* type-B NiSi$_2$/Si interface at a doping concentration of 2.5 × 10²⁰ cm⁻³: PBEsol interface lineup with HSE06 bulk band edges including spin-orbit coupling electron barrier 0.754 eV